compound	symmetry	functional	remark	ΔE (vs. P3m1 phase) [meV per atom]
SiC	P63/mmc	PBEsol+D3	doubtful: it includes the strain energy of another functional's geometry	722.3